Calculated properties

The (110) face of NiCuAl₂ (P4/mmm, tetragonal) (6.1 Å thick) was studied in PBE (remark: doubtful: it includes the strain energy of another functional's geometry), where its surface energy equals 1.2 J/m².
The (10-10) face of w-aluminium nitride (13.6 Å thick) was studied in r2SCAN+D3(BJ) (remark: doubtful: it includes the strain energy of another functional's geometry), where its surface energy equals 2.7 J/m².
Within MACE-MPA-0 (machine-learned potential), the (11-20) face of Al₃P₂As (P3m1, trigonal) (7.9 Å thick) is found to have a surface energy of 0.7 J/m².
The (11-20) surface of In2Ga2AlP5 (R3m) (8.0 Å film) was studied in PBE, where its surface energy equals 0.6 J/m².
Within PBEsol, the (010) face of SrVN₂ (P2₁/c, monoclinic) (11.0 Å thick) is found to have a surface energy of 1.5 J/m².
The (10-10) face of Na₂Li₄InSb (R-3m, rhombohedral) (5.6 Å thick) was studied in PBEsol, where its surface energy equals 0.5 J/m².
The (010) face of TaNbP₂ (Pc, monoclinic) (4.7 Å thick) was studied in PET-OMat-S (machine-learned potential), where its surface energy equals 2.0 J/m².
Within PBEsol, the (100) face of PdNiSi₂ (Pmn2₁, orthorhombic) (5.1 Å thick) is found to have a surface energy of 1.7 J/m².
Within PBEsol, the (11-20) face of CoCu (P-6m2, hexagonal) (7.4 Å thick) is found to have a surface energy of 2.3 J/m².
The (001) face of ZrTiSi₄ (C2/m, monoclinic) (21.7 Å thick) was studied in PBEsol, where its surface energy equals 1.7 J/m².
Within PET-OMat-S+D3(BJ) (machine-learned potential), the (11-20) face of GaAlInN₃ (P3m1, trigonal) (4.6 Å thick) is found to have a surface energy of 2.3 J/m².
The (10-10) surface of Nb2C (P-3m1) (5.4 Å film) was studied in PET-OMAD-S (machine-learned potential), where its surface energy equals 2.9 J/m².